Calculated properties

Q: What does SevenNet-l3i5 (machine-learned potential) give for hexagonal Co₄Fe₃Ni (P6̄m2)?
A: The formation enthalpy is -0.07 eV/atom.

Q: What does HSE06 give for substitutional zinc on the indium site in cubic HfPdAgIn (F4̄3m) (1 out of 8)?
A: The density of electronic states g(E) within roughly 0.4 eV on either side of the Fermi level is 0.341 states/eV per atom.

Q: What does HSE06 give for the (101) surface of B11 TiAg (P4/nmm) (13.5 Å film)?
A: The work function Φ is 4.09 eV.

Q: What does PBEsol+DMFT give for monoclinic Fe₅Ni (C2/m) (remark: not the ground state)?
A: The long-time d-shell moment in the paramagnet (maximum over sites) is 0.892 μ_B, the instantaneous d-shell moment (maximum over sites) is 1.997 μ_B and the quasiparticle mass renormalisation is 2.032.

Q: What does HSE06 give for monoclinic RhSn₄ (C2/m)?
A: The density of electronic states g(E) within roughly 0.4 eV on either side of the Fermi level is 0.318 states/eV per atom.

Q: What does r²SCAN give for a neutral missing cobalt atom (next to 2 Al and 10 Co) in hexagonal Co₅Al (P6̄2m) (supercell size: 36 atoms)?
A: The average outward relaxation of the first-neighbor shell around the defect is -0.034 angstrom and the maximum atomic displacement in the host lattice is 0.200 angstrom.

Task: estimate the MGGAC result for neutral interstitial zirconium in tetragonal ZrPd₅As (P4/mmm) (supercell size: 28 atoms).
Answer: density of electronic states g(E) within roughly 0.4 eV on either side of the Fermi level 0.454 states/eV per atom

Task: estimate the PBEsol+D3 result for the (010) surface of LaBiO2Se (P21/m) (4.1 Å film) (remark: doubtful: it includes the strain energy of another functional's geometry).
Answer: γ_surf 0.80 J/m2

Q: What does HISS give for the orthorhombic InCdBr₃(010) surface (Pnma) (film 8.1 angstroms in thickness)?
A: The IP is 6.67 eV.

Task: estimate the HSE06+D3(BJ) result for 1T-SnSe₂.
Answer: calculated largest energy gap near the Fermi level 1.317 eV and calculated gap between the highest occupied and lowest unoccupied levels 1.317 eV
When it is measured, the band gap is 1.0 eV (n-type).

Task: estimate the MACE-MPA-0 (machine-learned potential) result for tetragonal TiCo₂Pt (P4/mmm).
Answer: B_0 222 GPa

Task: estimate the HSE06 result for the orthorhombic La₂RhSn₄(110) surface (Amm2) (film 8.1 angstroms in thickness).
Answer: calculated band gap E_g 0.00 eV

Task: estimate the r2SCAN+rVV10 result for substitutional molybdenum on the aluminum site in cubic TiAl₃ (1 out of 24).
Answer: substitution energy -0.10 eV

Q: What does HSE06 give for the (11-20) surface of Cs2NaFeH6 (P-3m1) (6.2 Å film) (remark: doubtful)?
A: The CBM depth below vacuum is 1.12 eV.

Task: estimate the r2SCAN+SOC result for the (001) surface of LaSc2Ga4 (Immm) (8.8 Å film) (remark: doubtful: it includes the strain energy of another functional's geometry).
Answer: γ_surf 0.98 J/m2

Q: What does PBEsol give for ScTi7Mo2Al6 (C2) (remark: doubtful: the average over energy may be far from the value at the Fermi level itself, and can even change the other way)?
A: The density of electronic states g(E) within roughly 0.4 eV on either side of the Fermi level is 0.751 states/eV per atom.

Task: estimate the PBEsol result for a neutral H vacancy in BaHSI (P63mc) (32-atom cell) (remark: doubtful: differences from other cells or methods may come from unequal k-meshes, smearings or other settings).
Answer: highest spin moment of any atom 0.697 μ_B

Task: estimate the r2SCAN+SOC result for the monoclinic NbCuTe₂(001) surface (P2₁/m) (film 6.9 angstroms in thickness).
Answer: density of electronic states g(E) within roughly 0.2 eV on either side of the Fermi level 0.241 states/eV per atom

Task: estimate the PET-OMat-S (machine-learned potential) result for VNi2Ga (I4/mmm) (remark: doubtful: it relaxed to a cell whose proportions differ from the given one's by over 8%; without LO-TO splitting).
Answer: highest phonon wavenumber at q = 0 (without LO–TO splitting) 218 cm⁻¹

Task: estimate the r2SCAN+rVV10 result for substitutional vanadium on the chromium site in tetragonal CrMnAl (I4mm) (1 out of 9).
Answer: substitution energy -0.54 eV

Task: estimate the PBEsol result for a neutral Mo-on-Ta antisite in a sheet of TaMoSe4 (36-atom cell).
Answer: work function Φ 5.43 eV

Task: estimate the r²SCAN result for a neutral Al-on-Au antisite in BaAuAl2Ge (I4mm) (25-atom cell, from the pure elements).
Answer: energy of formation 1.33 eV

Q: What does LDA give for N substituting for O (2-fold site) in CdSO4 (Cmcm) (1 in 24)?
A: The net spin magnetization integrated over the cell is 1.001 μ_B and the highest spin moment of any atom is 0.515 μ_B.

Task: estimate the HSE06 result for IrNi3Si2 (Pmc21).
Answer: density of electronic states g(E) within roughly 0.4 eV on either side of the Fermi level 0.185 states/eV per atom

Task: estimate the r²SCAN result for a neutral missing zinc atom (site 1 of 3) in tetragonal Ba₂AgZn₄Ge₃ (P4̄m2) (supercell size: 40 atoms).
Answer: average outward relaxation of the first-neighbor shell around the defect 0.022 angstrom and maximum atomic displacement in the host lattice 0.092 angstrom

Q: What does LDA give for monoclinic Cu₂SiTe₃ (Cc) (remark: doubtful: it includes the strain energy of another functional's geometry)?
A: The formation enthalpy is -0.03 eV/atom.

Q: What does PBEsol+DMFT give for substitutional aluminum on the cobalt site (8-fold site) in hexagonal Co₅Si₃ (P6₃/mcm) (1 out of 20)?
A: The long-time d-shell moment in the paramagnet (maximum over sites) is 0.379 μ_B and the instantaneous d-shell moment (maximum over sites) is 1.390 μ_B.

Task: estimate the r²SCAN result for a neutral missing oxygen atom (site 3 of 3) in orthorhombic Ti₃GeO₈ (Cmmm) (supercell size: 24 atoms).
Answer: average outward relaxation of the first-neighbor shell around the defect -0.129 angstrom and maximum atomic displacement in the host lattice 0.666 angstrom

Task: estimate the HSEsol result for the rhombohedral HgGa₄As₄S(112̄0) surface (R3m) (film 4.0 angstroms in thickness) (remark: doubtful: the cells may differ in a second way, such as a distortion that only some of them made, so their differences needn't come from the stated change).
Answer: calculated band gap E_g 2.24 eV

Q: What does PET-MAD-S 1.6 (machine-learned potential) give for orthorhombic Pd₈GaGe₂ (Immm)?
A: The volume per atom is 15.1 Å³/atom.

Q: What does SCAN give for neutral interstitial rubidium in tetragonal RbMg₄Sb₃ (P4/mmm) (pure-element reservoirs, 32-atom supercell) (remark: doubtful: it includes the strain energy of another functional's geometry)?
A: The energy of formation is 1.11 eV.

Task: estimate the WC result for a thin film exposing the (010) face of CaAuZn₂ (roughly 10 angstroms thick, using the ordered phase's crystallographic axes, outermost calcium atoms replaced by magnesium).
Answer: work function Φ 3.13 eV